Simulation summary

| Formula | Space group | Functional | Band gap E_g neglecting spin-orbit coupling (r2SCAN) [eV] |
|---|---|---|---|
| Li₆PbI₈ | Fm3̄m, #225 | r2SCAN | 3.34 |